Simulation summary

Calculations on BiNa$_2$SbO$_4$ in C2, no. 5 with HSE06@PBE yield a theoretical band gap of 2.03 eV.
Calculations on Ta on the Hf site in Al$_4$HfBa in F$\bar{4}$3m, no. 216 (1 in 4) with PET-OMat-S (machine-learned potential) yield a substitution energy of 1.43 eV.